First-principles data

| formula | symmetry | system | theory | shortest titanium-molybdenum distance [Å] | Ti off-site displacement [Å] |
|---|---|---|---|---|---|
| Mo (molybdenum) | #229 | Al_Mo–Ti_Mo defect pair, 108-site supercell, 3.10 Å apart, on lattice sites 3.15 Å apart, sharing 4 host neighbours | r²SCAN | 2.74 | 0.04 |